{"compound": "surface step HCOOH* → HCO* + OH* on Ir (111) precovered by 1.9 (EtCp) per nm²", "system": "A = 1.61 nm²", "method": "harmonic transition-state theory on optB88-vdW//rev-vdW-DF2", "remark": "the same calculation in rev-vdW-DF2 missed its lab check on clean surfaces' barriers", "log10 of the forward rate constant in s⁻¹ (200 °C)": 6.8, "log10 of the forward rate constant in s⁻¹ (300 °C)": 7.3, "log10 of the forward rate constant in s⁻¹ (400 °C)": 7.8, "log10 of the backward rate constant in s⁻¹ (300 °C, per site at unit coverages)": 8.7}
{"compound": "TMEDA* → CH3N(CH3)CH2CHN(CH3)CH3* + H* on CoSi2(110) with Co/Si termination", "system": "tmeda: tetramethylethylenediamine", "method": "harmonic transition-state theory on RPBE//rev-vdW-DF2", "remark": "the reactant is unbound in this method, so this means little", "log10 of the forward rate constant in s⁻¹ (200 °C)": 6.1, "log10 of the forward rate constant in s⁻¹ (300 °C)": 7.5, "log10 of the forward rate constant in s⁻¹ (400 °C)": 8.6}
{"compound": "the reaction Cu(hfac)(cod)* → Cu(hfac)* + cod* on Al-terminated θ-CuAl2(001) precovered with 3.8 C2H5 per nm²", "system": "1.83 nm² cell, cod: 1,5-cyclooctadiene, hfac: hexafluoroacetylacetonate", "method": "harmonic transition-state theory on rev-vdW-DF2", "remark": "this method missed its lab check on clean surfaces' barriers; the layer rearranges into a higher form than its reference, and a lower one may exist; an adsorbed state may be short-lived; it may split as it lands; the surface itself rearranges; may be too fast, as any rise to the separated fragments isn't counted; further bonds break past the saddle", "log10 of the forward rate constant in s⁻¹ (200 °C)": 8.5, "log10 of the forward rate constant in s⁻¹ (300 °C)": 9.4, "log10 of the forward rate constant in s⁻¹ (400 °C)": 10.1}
{"compound": "*RhF6 → *RhF5 + *F on Rh(111) predosed with silicon to 9.9 atoms nm⁻²", "system": "A = 1.01 nm²", "method": "harmonic transition-state theory on RPBE//rev-vdW-DF2", "remark": "an adsorbed state may be short-lived; it may split as it lands; may be too fast, as any rise to the separated fragments isn't counted; further bonds break past the saddle", "log10 of the forward rate constant in s⁻¹ (200 °C)": 12.9, "log10 of the forward rate constant in s⁻¹ (300 °C)": 12.9, "log10 of the forward rate constant in s⁻¹ (400 °C)": 12.9}
{"compound": "reaction RuCp2* → Ru(cyclo[CCHCHCHCH])(Cp)* + H* on Ru(10-15) precovered with 8.9 O per nm²", "system": "A = 1.69 nm²", "method": "harmonic transition-state theory on optB88-vdW//rev-vdW-DF2", "remark": "the same calculation in rev-vdW-DF2 missed its lab check on clean surfaces' barriers; the layer rearranges into a higher form than its reference, and a lower one may exist; an adsorbate's ring lies on the surface, and has nearly left its metal; the layer has a lower arrangement that the search missed; the search may have missed a lower arrangement of the layer; may be too fast, as any rise to the separated fragments isn't counted", "log10 of the forward rate constant in s⁻¹ (200 °C)": 6.1, "log10 of the forward rate constant in s⁻¹ (300 °C)": 7.5, "log10 of the forward rate constant in s⁻¹ (400 °C)": 8.5}
{"compound": "*CH3OH → *CH2OH + *H on Mo(110) predosed with chlorine to 8.9 atoms nm⁻²", "system": "A = 1.12 nm²", "method": "harmonic transition-state theory on r2SCAN+rVV10//rev-vdW-DF2", "remark": "the same calculation in rev-vdW-DF2 missed its lab check on clean surfaces' barriers; the layer rearranges into a higher form than its reference, and a lower one may exist", "log10 of the forward rate constant in s⁻¹ (200 °C)": -3.4, "log10 of the forward rate constant in s⁻¹ (300 °C)": -1.0, "log10 of the forward rate constant in s⁻¹ (400 °C)": 0.7, "log10 of the backward rate constant in s⁻¹ (300 °C, per site at unit coverages)": 9.5, "log10 of the reaction probability per collision from the gas (300 °C, if the layer doesn't block it)": -13.6}
{"compound": "decomposition of chemisorbed or physisorbed AlCl2 to surface-bound AlCl and Cl on Al/Ru-terminated RuAl(110)", "method": "harmonic transition-state theory on RPBE//rev-vdW-DF2", "log10 of the forward rate constant in s⁻¹ (200 °C)": 10.6, "log10 of the forward rate constant in s⁻¹ (300 °C)": 10.9, "log10 of the forward rate constant in s⁻¹ (400 °C)": 11.1, "log10 of the backward rate constant in s⁻¹ (300 °C, per site at unit coverages)": 10.6}